Simulation summary

self-trapped holes (a peroxide at charge +2) in amorphous Ga-Zn oxide (Ga:Zn = 2:1) | DFT (r2SCAN) (remark: a learned potential made the glass; not checked against measurements, and a related check on crystals missed) | std. dev. of the (+2/0) CTL over VBM sites 0.16 eV | site-to-site standard deviation of the +2/0 thermodynamic transition level measured from the valence band maximum (sites at the valence band edge) 0.20 eV